r²SCAN predicts that francium magnesium antimonide (FrMgSb) (Pnma, orthorhombic) has a magnetization M of 0.0 Bohr magnetons per atom. r²SCAN+rVV10 gives zinc gold tin telluride (ZnAu2SnTe4) (I-42m, tetragonal) a magnetization M of 0.0 Bohr magnetons per atom.